* C on Si's site with added H near the interface of nitrided SiO2 on the polar faces of 4H-SiC, 3.2 Å into the 4H-SiC from interface 1, the Si face, (0001), of 4H-SiC against nitrided SiO2: HSE06 (remark: one site in one model; the passivant doesn't stay bonded at the defect) total spin moment in charge state 0 1 μ_B, largest atomic Hirshfeld spin population, on C, charge state 0 0.48 μ_B
* Mo5Si3 [I4/mcm], W5Si3-type phase, stretched in the [110] direction under uniaxial stress conditions: r2SCAN (remark: past the first instability in r2SCAN) ΔV/V0 at 12.5% tensile strain 5.6 %, ΔV/V0 at 15% tensile strain 6.7 %, ΔV/V0 at 17.5% tensile strain 7.8 %, ΔV/V0 at 20% tensile strain 9.0 %, ΔV/V0 at 22.5% tensile strain 10.3 %
* zircon (ZrSiO4), yttrium substituting for zirconium (Y_Zr), charge -1, atom: O with 1 Si at 1.61 Å, 1 Zr at 2.19 Å and 1 Y at 2.23 Å, 2.2 Å from the defect: PBEsol ΔSCF on r2SCAN geometries (remark: such values missed their lab check) O 1s BE shift vs. pristine crystal -0.57 eV
* amorphous HfO2 between TiN(001) electrodes, O atom (bonded to 2 Hf at 1.92 to 2.01 Å with an angle of 130°; 2.6 Å from the defect's centre; 4.2 Å into the amorphous HfO2 from the electrode's outer plane) at F on O's site (2.0 Å into the amorphous HfO2 from the electrode's outer plane) in a stack: LAK ΔSCF on r2SCAN geometries (remark: atoms' shifts narrowly missed their lab check; one small model of the interface; the stack has a lower, rebuilt form; the shift's zero is unsure by a few tenths of an eV) O 1s CLS vs. the mean BE 3–5.5 Å from the metal in defect-free a-HfO2 -0.42 eV
* AB-type thermal ALD process for Ir on Ir(100) (A = Ir(C2H4)2(acac), B = SiH4), doses: 10 Pa for 2 s then 100 Pa for 10 s, with 5 s purges, acac: acetylacetonate: a mean-field microkinetic model on r2SCAN+rVV10//rev-vdW-DF2 (worse than guessing on published processes) (remark: this model missed its lab check; the precursor already loosens a ligand as it lands; the model has no sink for the precursor's carbon, so any that stays limits growth; no growth of Ir, with solid SiO2 favoured; that may be false, as this functional puts deposition too far uphill) net growth per cycle of iridium at a deposition temperature of 100 °C 0.00 atoms/nm²
* zinc-blende GaAs [F-43m], silicon-oxygen pair (Si_As–O_As), charge 0, Cs symmetry, local vibrational mode: the highest of 6: RPBE at r2SCAN's lattice harmonic frequency calculated in the 64-atom host supercell with one k-point 414 cm⁻¹
* B1 MgO, hydrogen-aluminum pair (H_i–Al_Mg), charge 0, Cs symmetry, local vibrational mode: the highest of 4: RPBE at r2SCAN's lattice harmonic frequency calculated in the 78-atom host supercell with one k-point 1818 cm⁻¹
* amorphous La2Si2O7, reaction La-O + H2 → La-H + H-O of one molecule with one La-O bond, at one 2.64 Å bond picked as typical, with the attacked La bonded to 8 O, and the leaving O to 1 Si and 3 La at angles of 94°, 98° and 113° to the bond: PBE0-D3(BJ) on r2SCAN+rVV10 geometries (remark: the same calculation in r2SCAN+rVV10 missed its lab check on reaction energies; a learned potential made the glass; other bonds change too; the search is unsure in glasses with a metal; the attacked bond doesn't fully break) energy of reaction from the separated gas molecule and glass, negative when energetically favored 1.28 eV
* zircon-type HfSiO4, silicon-silicon pair (Si_Hf–Si_Hf), charge +2, spin 1, about C1 symmetry, nucleus: Si with 4 O at 1.60 to 1.68 Å, part of the defect, 3.99 Å from the atom with the most spin: HSE06 (remark: the isotropic part lacks core polarization) isotropic ²⁹Si hyperfine parameter A_iso 0.11 MHz, b(²⁹Si) (A∥ = a + 2b) -0.18 MHz
* GaP [F-43m], Zn on Ga's site at the Ga core of the 30° Shockley partial, Burgers vector 1/6⟨112⟩, line along ⟨110⟩, glide plane (111), core structure: glide set, with its core atoms paired along the line, one defect per 15.4 Å of line: r2SCAN (remark: this method missed its lab check in Si; only the best place tried, as it's hardly bound or is repelled; includes the potential of a charged line, which depends on the cell) binding energy to the dislocation (positive = attractive) for a mid-gap Fermi level, charge state +1 at the core and -1 in the bulk -0.06 eV
* silicon (111) surface, initially bare with a (2×2) adatom and rest-atom structure, with 7.8 × 10¹⁴ F atoms/cm² adsorbed, removal of one surface atom as SiF4(g), periodic surface cell, 1.53 nm² in area: r2SCAN+rVV10 (remark: not checked against measurements; a rebuilt layer, which a real surface needn't reach; an upper bound) ΔE_rem (minimum over sites found, any ligands supplied by the surface) 1.90 eV
* dissociation of aqueous [La(C2H5O7P2)(H2O)5] into H⁺ and [La(C2H4O7P2)(H2O)5]⁻, ligand, in any protonation state: 1-hydroxyethane-1,1-diphosphonate: ωB97M-V/SMD//B3LYP-D4 with no outer waters and a literature proton hydration energy (remark: this method missed its lab check; the method's mean absolute error on like measurements is 4.1 log units) pK_a at 25 °C 9.7, standard-state reaction Gibbs free energy (25 °C) 55.3 kJ mol⁻¹